r²SCAN on r²SCAN+rVV10 geometries run on unsupported (101) nanosheet comprising 12 cationic layers of orthorhombic Pca21-HfO₂, polar axis c, with 1 × (OH⁻ added on the positive face and H⁺ added on the negative face) per 36 Å² cell (remark: not checked against measurements; sensitive to the arrangement of H) finished: vacuum level at the polarization's positive face minus that at its negative face = 0.40 eV
r²SCAN run on Ge (Fd-3m) with Te on 1.56% of the Ge sites (6.8×10²⁰ cm⁻³), periodic array of neutral dopants, at the undoped r2SCAN lattice, no spin-orbit coupling, conduction band edge taken at L (remark: the same calculation in HSE06 missed its lab check; the band edge that is followed isn't the host's outermost in this method) finished: computed change in the band gap (undoped host with as many electrons in jellium) = -0.012 eV
DD-PBE0 on HSE06 geometries run on alpha-quartz SiO2 (P3221), Au on Si's site, charge -2, spin 1/2, about C1 symmetry, nucleus: Si with 4 O at 1.56 to 1.65 Å, 3.35 Å from the atom with the most spin finished: net spin on the atom (in its Voronoi cell) = 0.005 electrons
LAK on r²SCAN geometries run on a-InGaZnO₄, O atom (bonded to 3 In and 1 Ga; 2.77 Å from the defect) at an O vacancy holding one H (charge +1; as H on metal; the missing O was bonded to 2 Ga and 1 Zn; nearest metals Ga at 1.9 Å, Zn at 2.4 Å, Ga at 2.9 Å, Ga at 3.0 Å and In at 3.5 Å) (remark: such values missed their lab check; a learned potential made the glass) finished: quadrupole coupling C_Q of ¹⁷O = -2.45 MHz
rev-vdW-DF2//r²SCAN+rVV10 run on H/Si(100)-(2×1) at one H per dimer atom, reaction Si-H* + GeCl4 → Si-GeCl3* + HCl, 1.18 nm² cell (remark: r2SCAN+rVV10 missed its lab check on barriers; other bonds change too) finished: activation barrier (from the adsorbed state) = 1.45 eV, transition-state energy (relative to the separated reactants) = 1.14 eV
r²SCAN run on Ca2Rh5B4 (Fmmm), r2SCAN structure, axes a < b < c finished: ballistic conductance per area (across the (111) plane) = 0.418 ×10¹⁵ S/m²
r²SCAN run on C (#227), Feᵢ, in the lowest form on its migration path (remark: this method missed its lab check) finished: relaxation volume (charge +1, Fermi level at the valence band top) = 15.3 Å³, relaxation volume (charge +1, Fermi level at the conduction band bottom) = 16.1 Å³
rev-vdW-DF2 run on reaction Cu(hfac)(vtms)* → Cu(vtms)* + hfac* on Al-terminated θ-CuAl2(001) precovered with 5.5 CH3 per nm², 1.83 nm² cell, hfac: hexafluoroacetylacetonate, vtms: vinyltrimethylsilane, SiC5H12 (remark: this method missed its lab check on clean surfaces' barriers; the surface itself rearranges; the layer rearranges into a higher form than its reference, and a lower one may exist; it may split as it lands) finished: activation barrier from the adsorbed reactant = 0.20 eV
GGA-PBEsol run on Mo₃Si (#223), Co_{Si} (remark: it's magnetic in only some functionals) finished: local magnetic moment of the Co defect atom along the cell's = 0.00 μB
r²SCAN run on non-crystalline In–Ga–Zn oxide with [In]:[Ga]:[Zn] = 2:1:1, O atom (bonded to 1 In and 2 Ga; 3.60 Å from the defect) at interstitial H (charge +1; as a hydroxyl; nearest metals Ga at 2.5 Å, In at 2.7 Å, In at 3.0 Å, In at 3.3 Å and Zn at 3.5 Å) (remark: not checked against measurements; a learned potential made the glass; without the cell's charged background, about 0.2 eV higher per unit of positive charge; with the core hole its sign may differ) finished: initial-state O 1s binding-energy shift (relative to its element's mean in the defect-free film) = 0.20 eV, initial-state O 1s binding-energy shift (relative to the same atom without the defect) = 0.07 eV
transition-state theory with Eckart tunneling on ωB97M-V//ωB97X-D3(BJ) run on the gas-phase ligand exchange MoO2Br2 + SiCl4 → MoO2BrCl + SiBrCl3 (remark: not checked against measurements) finished: log10 of the reaction probability per collision (100 °C, high-pressure limit) = -23.7, log10 of the reaction probability per collision (200 °C, high-pressure limit) = -19.9, log10 of the reaction probability per collision (300 °C, high-pressure limit) = -17.4, log10 of the reaction probability per collision (400 °C, high-pressure limit) = -15.6
ωB97M-V//PBE0-D3(BJ) run on the gas-phase reaction InCpCl2 → InCpCl + Cl (remark: not checked against measurements) finished: bond dissociation enthalpy at 298 K = 364.6 kJ/mol, Gibbs energy of reaction at 298 K and 1 bar = 323 kJ/mol, Gibbs energy of reaction at 500 K and 1 bar = 294 kJ/mol, Gibbs energy of reaction at 700 K and 1 bar = 264 kJ/mol
r²SCAN run on CuS₂ (#58) (remark: not checked against measurements) finished: ballistic conductance per area (across the (111) plane) = 0.617 ×10¹⁵ S/m², ballistic conductance per area (mean over all planes) = 0.614 ×10¹⁵ S/m²
rev-vdW-DF2//r²SCAN+rVV10 run on initially bare Ge(100), with buckled dimers (p(2×2)), after adsorbing 7.8 F per nm², reaction HF(g) → F(surface) + 1/2 H2(g), 1.28 nm² cell (remark: r2SCAN+rVV10 missed its lab check on metals; a rebuilt layer, which a real surface needn't reach) finished: mean reaction energy (from zero up to this coverage) = -0.71 eV
r²SCAN+rVV10//rev-vdW-DF2 run on elementary step *MoO₂Cl₂ + *BH₂ → *MoO₂Cl + *BH₂Cl on the Mo(111) surface (remark: this method puts whole depositions too far uphill) finished: reaction energy (each species adsorbed separately) = 0.59 eV
r²SCAN-D4//ωB97X-D3(BJ) run on dissociative electron capture by gaseous AsH₂(SH) to give AsH(SH)⁻ and atomic hydrogen (remark: not checked against measurements) finished: thermochemical threshold energy at 0 K = 1.50 eV